Calculated properties

- hexagonal FeGe, +2.4% uniaxial strain along [11-20]: PBEsol+DMFT maximum long-time d-shell magnetic moment in the paramagnetic phase 1.291 Bohr magnetons, maximum instantaneous local moment of a d shell 2.024 Bohr magnetons, quasi-particle mass in units of the bare band mass 2.721
- LaCoGe (space group P4/nmm): PBEsol+DMFT maximum long-time d-shell magnetic moment in the paramagnetic phase 0.410 Bohr magnetons, maximum instantaneous local moment of a d shell 1.470 Bohr magnetons, quasi-particle mass in units of the bare band mass 1.734